First-principles data

With r2SCAN, we obtain for a neutral vacant N site in nickel nitride (Ni$_{3}$N) in P6$_{3}$22 (N-rich) an unrelaxed formation energy E$_{f}$ of 1.06 eV and a net moment change of 0.0 μB.
With r2SCAN, we obtain for the (111) surface of ScRhTe in F-43m (ending in half a plane of Te over Sc) a WF of 4.54 eV.
With r²SCAN with HSE06 band edges, we obtain for a substitutional Sn impurity at the Bi site in bismuth indium sulfide Bi$_{3}$In$_{5}$S$_{12}$ in C2/m (site 4i at 0.45 0 0.29) a (-/+) defect level above the top of the valence band of 0.85 eV and a (-/+) defect level below the bottom of the conduction band of 1.24 eV.
With r2SCAN, we obtain for a substitutional Zn impurity at the Ga site neighboring a Ga antisite on the As site in cubic gallium arsenide an association energy (energy cost of separating the pair) for (Ga$_\text{As}$-Zn$_\text{Ga}$)$^{×}$ formed from Ga$_\text{As}^{•}$ + Zn$_\text{Ga}$′ of 0.63 eV, an association energy (energy cost of separating the pair) for (Ga$_\text{As}$-Zn$_\text{Ga}$)′ formed from Ga$_\text{As}^{×}$ + Zn$_\text{Ga}$′ of 0.45 eV and an association energy (energy cost of separating the pair) for (Ga$_\text{As}$-Zn$_\text{Ga}$)′′ formed from Ga$_\text{As}$′ + Zn$_\text{Ga}$′ of -0.25 eV.
With r²SCAN with HSE06 band edges, we obtain for interstitial H in Zn3O(SO4)2 in P21/m a (-/+) defect level above the top of the valence band of 3.87 eV and a (-/+) defect level below the bottom of the conduction band of 1.75 eV.
Calculations on PbS in I4/mmm with r²SCAN+rVV10 yield an electron affinity of the monolayer of 2.52 eV, an out-of-plane distance between a layer's outermost nuclei of 2.88 angstrom, a lattice strain on going from bulk to free-standing monolayer of 0.2 %, a bulk interlayer spacing of 6.51 angstrom and a closest interlayer contact distance of 3.65 angstrom.
With r²SCAN+rVV10 with HSE06 band edges, we obtain for a vacant S site in BiSbS$_{3}$ in Pnma (site 4c at 0.32 0.25 0.21, in the growth that favours it most) (remark: further charges may be stable) a formation energy for E$_{F}$ in the middle of the band gap of 0.86 eV.
With r²SCAN with HSE06 band edges, we obtain for N on O's site in Y6TeO12 in R-3 (site 18f at 0.04 0.18 0.89, in the growth that favours it most) a formation energy for E$_{F}$ in the middle of the band gap of 3.45 eV.
With r2SCAN, we obtain for the (013) surface plane of ytterbium silicide Yb$_{8}$Si$_{11}$ in Imm2 (outermost layer Si, subsurface Si and YbSi and, on the other side, outermost layer Si, subsurface Yb and Si) an average surface formation energy of 1.27 J/m2 and a mean surface stress (f$_{xx}$ + f$_{yy}$)/2 (tension positive) of 0.5 N/m.
With r2SCAN, we obtain for the (001) surface plane of barium manganese germanide BaMn$_{2}$Ge$_{2}$ in I4/mmm (outermost layer a half-occupied layer of Ba, subsurface Ge) a sphere-integrated magnetic moment of the topmost manganese atoms of 3.83 μB.
With HSE06, we obtain for a substitutional F impurity at the Te site in ordered AgGaTe$_{0.5}$S$_{1.5}$ in C2 a (-/+) defect level above the top of the valence band of 1.53 eV and a (-/+) defect level below the bottom of the conduction band of 0.38 eV.
With r²SCAN with HSE06 band edges, we obtain for F on O's site in kyanite (Al2SiO5) in P-1 (site 2i at 0.32 0.12 0.32, in the growth that favours it most) (remark: further charges may be stable) an E$_{f}$(q = +1, E$_{F}$ = E$_{VBM}$) of -3.19 eV and an E$_{f}$(q = -1, E$_{F}$ = E$_{VBM}$) of 10.99 eV.
With HSE06, we obtain for Sc on Zr's site next to interstitial F in monoclinic ZrO2 in P21/c (remark: Sc_Zr–F_i(0) can rearrange into a lower defect; the host may rearrange around Sc_Zr–F_i(0); Sc_Zr–F_i can rearrange into a lower defect; the host may rearrange around F_i(0); F_i can rearrange into a lower defect) an association energy (energy cost of separating the pair) for neutral defects of 0.98 eV.
With r²SCAN+rVV10, we obtain for an excess electron self-trapped as a small polaron in C$_{6}$H$_{5}$Cu$_{2}$N$_{5}$ in P2$_{1}$/c a trapping energy E$_{trap}$ of 0.24 eV, an E$_{c}$ − E$_{t}$ of 0.50 eV, a lattice distortion energy of 0.26 eV and a hopping activation energy E$_{a}$ of 0.06 eV.
Calculations on the Al self-interstitial in indium aluminum phosphide InAl$_{2}$P$_{3}$ in Cc with r²SCAN with HSE06 band edges (remark: further charges may be stable) yield a number of unpaired electrons in the +3 charge state of 0.00, a number of unpaired electrons in the +2 charge state of 1 and a number of unpaired electrons in the +1 charge state of 0.00.
Calculations on a substitutional Be impurity at the B site in stillwellite-type lanthanum borogermanate in P3$_{1}$ (in the growth that favours it most) with r²SCAN with HSE06 band edges yield a formation energy for E$_{F}$ in the middle of the band gap of -0.32 eV.